m-HfO₂(1̄11) chlorinated to 9.2 Cl per nm², reaction Hf* + 4 Cl* + 3 CH3SH(g) → Hf vacancy + HfCl(SCH3)3(g) + 3 HCl(g) at a top Hf atom (originally bonded to 4 O and 3 Cl), surface area of 1.31 nm² per cell by ωB97M-V//r2SCAN+rVV10 (remark: r2SCAN+rVV10 missed its lab check on which materials etch; includes the strain of a crowded layer; may include a rearrangement of the surface) -> ΔE_rxn per atom removed (overall reaction) 3.90 eV
amorphous In-Ga-Zn-O (In:Ga:Zn = 3:2:1), O atom (bonded to 3 In and 1 Ga at 1.91 to 2.23 Å), quenched structure 4, no defects by HSE06 on r2SCAN geometries (remark: such values missed their lab check; a learned potential made the glass; the sign means little, as η is near 1) -> C_Q(¹⁷O) 2.00 MHz
GaN(101̄0) + 6.1 F/nm² (adsorbed on the bare surface), surface area of 0.99 nm² per cell by r2SCAN+rVV10 (remark: a rebuilt layer, which a real surface needn't reach) -> N_broken (back bonds, per cell) 8
amorphous ZrF4, reaction Zr(CO)* + 4 F* → Zr vacancy + ZrF4(CO)(g) at a top Zr atom (originally bonded to 6 F), 1.39 nm² cell by rev-vdW-DF2//r2SCAN+rVV10 (remark: not checked against measurements; one site of one small amorphous model) -> E_des of the etch product 2.37 eV
diffusion of the Si vacancy along the coincidence interface of Si-terminated CoSi2(111) with Ta-terminated WC-type TaN(0001), 7:12 coincidence cell, rotation angle 10.9°, TaN strained by -2.2% and -2.2% by RPBE (remark: the same calculation in r2SCAN missed its lab check; an idealized interface; may depend on the cell's width) -> E_seg relative to the same defect in bulk CoSi₂ (negative = bound) -1.27 eV
surface reaction ZrCl₄* + AlI₂* → AlClI₂* + ZrCl₃* on Al-terminated D0_23-ZrAl₃(110) by harmonic transition-state theory on rev-vdW-DF2 (remark: this method missed its lab check on barriers; close to its periodic image, so may depend on the cell's size) -> log10(kf/s⁻¹) at 200 °C, per site at unit coverages 1.4, log10(kf/s⁻¹) at 300 °C, per site at unit coverages 3.5, log10(kf/s⁻¹) at 400 °C, per site at unit coverages 4.9, log10 kb (s⁻¹ per site, unit coverages) at 300 °C 7.8
amorphous Al₂O₃ film with TiN(001) top and bottom electrodes and 5.2 × 10¹⁴ cm⁻² of extra oxygen, Al atom (bonded to 3 O at 1.75 to 1.86 Å and 1 N at 1.83 Å; bonded to the added N; 2.9 Å into the amorphous Al2O3 from the electrode's outer plane) at N on O's site (1.9 Å into the amorphous Al2O3 from the electrode's outer plane) in a stack by PBEsol ΔSCF on r2SCAN geometries (remark: atoms' shifts narrowly missed their lab check; one small model of the interface; the stack has a lower, rebuilt form; the shift's zero is unsure by a few tenths of an eV; the frozen core made Al's shifts 12% off in test molecules) -> Al 2p CLS vs. the mean BE 3–5.5 Å from the metal in defect-free a-Al₂O₃ -0.76 eV, initial-state Al 2p binding-energy shift with respect to the mean peak position 3–5.5 Å from the metal in amorphous Al₂O₃ without the defect -0.44 eV, final-state binding-energy shift ΔE_final of Al 2p w.r.t. the site average in pristine a-Al₂O₃ at a distance of 3 to 5.5 Å from the metal -0.32 eV
amorphous InZnO_x (In/Zn = 2/1), O atom (bonded to 3 In and 1 Zn; 3.17 Å from the defect) at an O vacancy (charge 0; the missing O was bonded to 3 In and 1 Zn; nearest metals In at 1.7 Å, In at 2.2 Å, Zn at 2.3 Å, In at 2.7 Å and Zn at 3.4 Å) by HSE06 on r2SCAN geometries (remark: such values missed their lab check; a learned potential made the glass; it may ionize in a larger cell) -> C_Q(¹⁷O) -3.76 MHz
Si-terminated bare CoSi₂(111) surface (outermost trilayer Si-Co-Si), surface Si atom (bonded to 2 Co, and to O and Cl of the adsorbate; 0.7 Å above the adsorbate-free surface's top heavy atom) beside reacted MoOCl4 (split into Cl2MoO (on Co and Si), Cl (on Si) and Cl (on Co and Si)), coverage 0.91 × 10¹⁴ cm⁻² by RPBE ΔSCF on r2SCAN+rVV10 geometries (remark: its lab check passed, but had no case like this; other products may be lower) -> EB(Si 2p3/2) (EF = 0, calibrated to one experimental line) 100.19 eV, Si 2p3/2 binding energy shift relative to the substrate peak 0.70 eV
OH-functionalized amorphous InGaZnO₄ (6.9 groups/nm²), reaction OH* + EtSH → SEt* + H2O (surface group's replacement), in-plane supercell area of 1.16 nm² by HSE06-D3(BJ)//r2SCAN+rVV10 (remark: one patch of a glass that a learned potential made) -> calculated energy gap of the unreacted thin slab including surface states 3.01 eV, E_HOMO (slab, vs. vacuum, before reaction) -6.69 eV, energy of the slab's lowest unoccupied state relative to the vacuum level before reaction -3.68 eV, calculated thin-slab band gap including surface states at the transition state 3.04 eV
a Si dangling bond (backed by three C) near the interface of SiO2 on the polar faces of 4H-SiC, 0.8 Å into the 4H-SiC from interface 1, the Si face, (0001), of 4H-SiC against SiO2, total charge 0, reaction: among the atoms of Si-H + H2S, a step that breaks Si-H and S-H and forms Si-H, Si-S and O-H by r2SCAN+rVV10 (remark: one path at one site in one model; a more direct path may be much lower; not checked against measurements) -> relative energy of the transition structure (zero: neutral passivated defect alone + gaseous H₂S) 1.74 eV
adsorbed Pd cluster of size n = 5 on Rh(111), putative global minimum, unreacted with the surface by r2SCAN+rVV10 (remark: this method missed its lab check; the program warned about an electronic state; the slab's magnetism may be an artefact; this method wrongly makes the bulk metal magnetic) -> formation energy per atom relative to the bulk metal 0.33 eV
adsorbate-free Cu(100), C atom (bonded to 2 O and C) of intact adsorbed acetic acid, coverage 0.99 × 10¹⁴ cm⁻² by PBEsol ΔSCF on r2SCAN+rVV10 geometries -> EB(C 1s) (EF = 0, calibrated to one experimental line) 287.74 eV
TaC(100)-supported Mg_3 cluster (bare support), putative global minimum, unreacted with the surface by DFT-PBEsol (remark: the same calculation in r2SCAN+rVV10 missed its lab check) -> energy gain per atom on clustering of isolated adatoms (positive if clustering is favourable) 0.46 eV, dissociation energy for loss of one atom as an isolated adatom 0.75 eV, formation energy per atom relative to the bulk metal 0.04 eV, per-atom atomisation energy of the adsorbed cluster into gas-phase atoms, leaving the clean slab 1.68 eV
clean (0001)-oriented α-Al₂O₃ surface, Si atom (bonded to 3 O of the surface) of reacted SiCl2 (split into Si (on O) and 2 × Cl (on Al)), coverage 0.73 × 10¹⁴ cm⁻² by HSE06 ΔSCF on r2SCAN+rVV10 geometries (remark: not checked against measurements; other products may be lower) -> EB(Si 2p3/2) − EB(Si 2p3/2 of Si bonded to 2 Cl in gas-phase SiCl₂) -2.96 eV
adsorbate-free W(110), O atom (bonded to O, and to W of the surface) of intact adsorbed O2, coverage 0.88 × 10¹⁴ cm⁻² by r2SCAN ΔSCF on r2SCAN+rVV10 geometries (remark: not checked against measurements; at best metastable, as a reacted form is lower) -> XPS chemical shift of O 1s vs. O bonded to 2 H in H₂O(g) (adsorbate-free surface work function added) -2.55 eV, O 1s binding-energy shift excluding final-state relaxation, with the pre-adsorption surface work function added (reference: O bonded to 2 H in gas-phase H₂O) 3.86 eV, final-state (FS) term of the O 1s CLS (ref. O bound to 2 H in H₂O gas, adsorbate-free surface WF added) -6.41 eV